Within TASK, C_O accompanied by added H near the interface of an a-SiO$_2$ layer on a-InGaZnO$_4$ (model #2) (6.6 Å into the amorphous InGaZnO4 from interface 1) (remark: one site in one model; shallow levels aren't counted; the passivant doesn't stay bonded at the defect; includes a wider rearrangement of the stack; its depth differs with its charge) is found to have a stable charge with the Fermi level at the VBM of amorphous InGaZnO4 of 7 e and a stable charge with the Fermi level at the CBM of amorphous InGaZnO4 of -1 e.